crystal & case & theory & remark & result & measured \\
\hline
gas-phase dissociative ionization e⁻ + GaH3(NMe3) → GaH2(NMe3)⁺ + H + 2 e⁻ & - & CCSD(T)//ωB97X-D3(BJ) & not checked against measurements & minimum energy thermochemically required for the reaction at 0 K 8.89 eV & - \\
alpha-GaN & point defect $\mathrm{Cd_{Ga}}$, global-minimum configuration found for each charge state & DD-r2SCAN & not checked against measurements & (0/−) thermodynamic transition level above the valence band edge 0.76 eV; ∂(ε(0/-1) − E$_{VBM}$)/∂P -1 meV/GPa; pressure dependence of the (0/-1) level depth below E$_C$, d(E$_C$ − E$_T$)/dP 38 meV/GPa & GaN (P63mc): defect level above the valence band = 0.5 eV (for Cd, acceptor, approximate, from broad PL band assuming conduction band to acceptor recombination, photoluminescence) \\
a-SiCN:H with 21 at.% H (modeled as Si$_{46}$N$_{32}$C$_{26}$H$_{28}$) & reaction Si-C + H2O → Si-OH + H-C of one molecule with one Si-C bond, for one 1.92 Å Si–C bond selected for low transition-state energy, attacked Si coordinated by 2 N and 2 C, leaving C by 1 H and 3 Si, at 84°, 111° and 113° to the breaking bond & PBE0-D3(BJ) on r2SCAN+rVV10 geometries & barely checked against measurements; the glass is a bond-switching model; other bonds change too; this glass's gap and easiest reactions may be those of defects; probably about 0.2 eV too low, to judge by coupled cluster on molecules; the highest of 2 saddles; a higher saddle may lie on the way & activation barrier ΔE‡ referenced to the molecule's most stable precursor state at the bond 0.52 eV & - \\
H interstitial in amorphous In-Ga-Zn-O (In:Ga:Zn = 1:4:1) & averaged across sites & HISS & a learned potential made the glass; not checked against measurements; in r2SCAN it would probably ionise first at some sites; a larger cell would probably lower r2SCAN's barrier at some sites & lowest single-hop barrier from metal-bound H to hydroxyl, charge state -1 1.44 eV & - \\
low-density non-crystalline InGaZnO$_4$ (mass density 5.53 g/cm³) & O atom (bonded to 1 Ga and 3 Zn; 2.80 Å from the defect) at an O vacancy holding one H (charge -1; as H on metal; the missing O was bonded to 1 In, 1 Ga and 1 Zn; nearest metals Ga at 1.8 Å, Zn at 1.9 Å, In at 2.6 Å, Ga at 2.8 Å and Ga at 3.4 Å) & LAK on r2SCAN geometries & such values missed their lab check; a learned potential made the glass; metals trap two of the electrons, and in HSE06 such forms are almost never as stable as charge +1 & ¹⁷O C_Q -2.06 MHz & - \\
pristine Si(100) in the p(2×2) buckled-dimer reconstruction after an uptake of 5.1 F atoms nm⁻² & recoil ejection of F from the surface, PKA: outermost F with 1 F–Si bond to the surface, E$_{PKA}$ = 6.887 eV, direction: outward normal, cell: 1.18 nm², temperature: 0 K, one trajectory & r2SCAN molecular dynamics & - & max. F restoring force 4.13 eV/Å; upward shift of the fluorine atom where the force is largest 0.53 Å; exit angle relative to the surface normal as the fluorine breaks free 18 deg; lateral KE of the ejected F as it comes clear 0.08 eV; slab kinetic energy at the moment of F escape 0.35 eV; maximum atomic displacement in the slab as the F atom clears the surface 0.52 Å & - \\
pair of neutral Kr and Rb atoms in vacuum & lowest-energy spin-unrestricted solution found & scalar-relativistic r2SCAN & - & N↑ − N↓ at 0.3 Å separation 1; N↑ − N↓ at 0.35 Å separation 1; N↑ − N↓ at 0.4 Å separation 1; N↑ − N↓ at 0.45 Å separation 1; N↑ − N↓ at 0.5 Å separation 1; N↑ − N↓ at 0.6 Å separation 1 & - \\
S at the Σ3 (112)[1-10] symmetric tilt grain boundary in fcc Ir & substituting for Ir, 1.38 solute atoms per nm² & PBEsol + spin-orbit coupling + Landauer transport & the same calculation in r2SCAN missed its lab check on pure metals' clean boundaries; may not be converged & segregation-induced change in GB specific resistance 0.047 fΩ m²; areal resistance 0.648 fΩ m²; 1 − T̄ (T̄ = mean electron transmission probability) 55.2 %; ballistic Landauer conductance per unit area 0.8513 ×10¹⁵ S/m² & - \\
gas-phase reaction SiCl3(NEtMe) → SiCl2(NEtMe) + Cl & - & a collision-limit estimate on r2SCAN-D4//PBE0-D3(BJ) & not checked against measurements & upper limit of log10 k∞ (k∞ in s⁻¹) at 200 °C -31.9; upper limit of log10 k∞ (k∞ in s⁻¹) at 300 °C -23.3; upper limit of log10 k∞ (k∞ in s⁻¹) at 400 °C -17.3 & - \\
gas-phase formation of SiHBr$_3$ and AlH$_2$Br from SiBr$_4$ and AlH$_3$ via ligand exchange & - & PBE0-D3(BJ)//ωB97X-D3(BJ) & not checked against measurements & 298 K enthalpy of the transition structure for elementary step 1 of 2 on the singlet PES relative to infinitely separated reactants -9.4 kJ mol⁻¹ & - \\
NH$_2$ on the bare aluminum (111) surface & molecular adsorption, coverage 0.91 nm⁻² & rev-vdW-DF2 & the same calculation in r2SCAN+rVV10 missed its lab check & binding energy to the surface (negative if bound) -3.24 eV & - \\
gas-phase dissociation GeMe2(CF3)⁺ → GeMe(CF3) + CH3⁺ & - & ωB97M-V//ωB97X-D3(BJ) & not checked against measurements & dissociation energy D_0 4.53 eV & - \\